Simulation summary

| formula | symmetry | theory | magnetic moment per atom [μB per atom] |
|---|---|---|---|
| cubic HfO8Te3 | #206 | r²SCAN | 0.0 |
| orthorhombic CoMn2Sn3 | #65 | r²SCAN | 1.3 |
| Mg16Sn8Ge8AsN31 | P1 | HSEsol | 0.0 |
| trigonal CMgTa2 | #164 | r²SCAN | 0.0 |